Q: What does r²SCAN+rVV10 give for a free-standing (111) film of 5 cation layers cut from polar orthorhombic (Pca21) Hf0.5Zr0.5O2 (polar axis c, Hf and Zr in alternate planes, 1×2 cell, with 3 × (F⁻ added on the positive face and O replaced by F on the negative face) per 91 Å² cell) (remark: not checked against measurements; includes the effect of the field from its faces' net charge)?
A: The surface excess stress per side of the slab, parallel to the 7.14 Å cell axis (negative if compressive) is 4.95 N/m, the half the slab's total excess 2D stress perpendicular to the 7.14 Å lattice vector (tensile positive) is 3.49 N/m and the absolute in-plane excess shear stress per surface parallel to the 7.14 Å cell edge is 0.27 N/m.